DFT results

Formula, Space group, Case, Theory, Remark, Result, observed
PbGa2O4, Cc, -0.75% biaxial strain in the (001) plane, DFT (PBE), -, longest Pb bond length in the first coordination shell 2.434 Å; strain along the (001) plane normal 0.487 %, -
As2O2ClBr, -, sheet, DFT (PBEsol), -, E_vac − E_CBM 4.2 eV, -
ordered Hf0.25Ti0.75O2, "Pmmm, no. 47", -, PET-OMAD-S (machine-learned potential), -, volume 9 Å^3/atom, -
Sc2CN, R-3m, -, PET-OMat-S (machine-learned potential), -, volume 12 Å^3/atom, -
Na6 Si1 Te1, "P-6m2, no. 187", -, WC, -, density of states N(E) averaged over approximately EF ± 0.2 eV 0.224 states/eV per atom, -
Pd1 S2 Se2 W1, "P2/m, no. 10", -, DFT (LDA), -, density of states N(E) averaged over approximately EF ± 0.2 eV 0.558 states/eV per atom, -
SiGe, Imm2, -, DFT (PBEsol), -, "density 3.930 g/cm3; mean distance to the closest neighbouring atom 2.389 Å; a-axis length 3.924 Å; unit-cell edge length b 3.924 Å; cell parameter along the c axis 27.63 Å; ⟨dNN⟩ (Si site, 4-fold coordination) 2.386 Å", -
Mg1 Pb1 S5 Zn3, "R3m, no. 160", in the unit cell of MgCdZn3S5, PW91, -, orientationally averaged effective hole mass (harmonic average) 1.376 m_e, -
In5AlP6, P-4m2, "+2.4% uniaxial strain along [001], other dimensions held", MACE-MPA-0 (machine-learned potential), -, E(ε) − E(0) 4.526 meV per atom; longitudinal stress in uniaxial tension (+) or compression (−) 2.350 GPa, -
rock-salt PbTe, Fm-3m, at 1.5 GPa, DFT (PBEsol), -, calculated band gap 0.6 eV, PbTe (Fm-3m) at ambient pressure: band gap = 0.32 eV (direct)
SnGeSi2O8, P3, at 4 GPa, rigid-ion Morse (force field), -, volume 18 Å^3/atom, -
BiSb3Te6, -, sheet, DFT (LDA), -, E_vac − E_CBM 4.6 eV, -
Fe1 O6 Sr2 Ta1, "P4/mmm, no. 123", under uniaxial strain of +0.5% in the [100] direction, DFT (PBEsol), -, magnetization M 0.4 Bohr magnetons per atom, -
Cu3Ni3In2Sb2, Pmm2, -, DFT (LDA), -, formation enthalpy 0.0 eV per atom, -
Al3 As2 Ga1 P2, "P3m1, no. 156", -, DFT (PBEsol), without LO-TO splitting, highest-frequency Γ mode without LO–TO splitting 430 cm-1, -
TaZr2NbO8, P-4m2, -, MACE-MPA-0 (machine-learned potential), -, wavenumber of the lowest-lying optical phonon at the Brillouin zone centre (negative if imaginary) -101.1 cm-1, -